At the r²SCAN with HSE06's shift level, a-SbTeSe (atomic ratio Sb:Te:Se = 6:70:24) shows a calculated Tauc gap of 0.777 eV and a refractive index at 1550 nm of 4.134. At the r²SCAN+U with HSE06's shift level, a-Al–La–B–O–N (32.5 at.% Al, 5.8 at.% La, 2.9 at.% B, 52.9 at.% O and 5.9 at.% N) (remark: a learned potential made the glass) shows a calculated Tauc gap of 5.349 eV and a refractive index at 633 nm of 1.775.